At the PBEsol level, PdAu₃Re₄N₈ (space group #194) (rich: N) shows a surface formation energy of the most favourable termination of the easiest face at the N-rich extreme of 1.23 J m-2 and a Φ (lowest-energy face, lowest-energy termination, N-rich limit) of 7.18 eV.
According to r2SCAN, Al₃TiMo₆N₁₂ (space group #149) (rich: N) has a surface formation energy of the most favourable termination of the easiest face at the N-rich extreme of 1.77 J m-2 and a Φ (lowest-energy face, lowest-energy termination, N-rich limit) of 2.92 eV.
According to r2SCAN, AlTi₇N₈ (space group #225) has a surface formation energy of the most favourable termination of the easiest face at the N-rich extreme of 1.32 J m-2 and a Φ (lowest-energy face, lowest-energy termination, N-rich limit) of 3.11 eV.
According to r2SCAN, Re₅RuN₂ (space group #26) has a surface formation energy of the most favourable termination of the easiest face at the N-rich extreme of 1.02 J m-2 and a Φ (lowest-energy face, lowest-energy termination, N-rich limit) of 6.39 eV.
According to r2SCAN, Ti₈W₃N₁₂ (space group #12) (rich: N) has a surface formation energy of the most favourable termination of the easiest face at the N-rich extreme of 1.63 J m-2 and a Φ (lowest-energy face, lowest-energy termination, N-rich limit) of 2.91 eV.
According to r2SCAN, Zr₅B₄As₂N₂ (space group #164) (rich: N) has a surface formation energy of the most favourable termination of the easiest face at the N-rich extreme of 0.06 J m-2 and a Φ (lowest-energy face, lowest-energy termination, N-rich limit) of 5.49 eV.